Simulation summary

Formula & Space group & System & Method & Remark & Softest optical mode frequency at q = 0 (negative if unstable) [1/cm] \\
\hline
Mg2HfSiO6 & R3 & - & SevenNet-0 (machine-learned potential) & - & 165.3 \\
L12 Ni3Pt & - & at a pressure of 2 GPa & GGA-PBE & - & 153.1 \\
tetragonal Au2Na2TeSe & P4mm & - & GGA-PBEsol & - & -67.13 \\
trigonal ReAl2 & P-3m1 & - & RPBE & - & 112.9 \\
trigonal AgRbI2 & P-3m1 & at a pressure of 3 GPa & r²SCAN & - & 61.74 \\
L12 trinickel silicide & - & under biaxial strain of +1.2% in the (111) plane & GGA-PBE & - & 172.0 \\
tetragonal SnHfSi2O8 & I-4m2 & - & MACE-MPA-0 (machine-learned potential) & - & 136.1 \\
rhombohedral tungsten disulfide & - & - & optB88-vdW & - & 286.0 \\
hexagonal BiGaFe3Y & P-6m2 & - & SevenNet-l3i5 (machine-learned potential) & not the ground state & 49.29 \\
Cd4SSeTe2 & Pm & at 2 GPa & MACE-MPA-0 (machine-learned potential) & - & 23.88 \\
fluorite hafnium dihydride & - & - & LDA & - & 1138 \\
tetragonal gallium vanadate (GaVO4) & P-421m & - & SevenNet-0 (machine-learned potential) & - & -105.8 \\
CdI2-type tin diselenide & - & -1% [1-100] uniaxial strain & PBE+D3(BJ) & - & 122.6 \\
rhombohedral Bi4Te2Se & R-3m & - & GFN1-xTB (tight binding) & - & 33.31 \\
Ta3W2Pt5 & P4/mmm & - & MACE-MPA-0 (machine-learned potential) & - & 43.00 \\
WPtSi & Pnma & - & PET-OMat-S (machine-learned potential) & - & 57.74 \\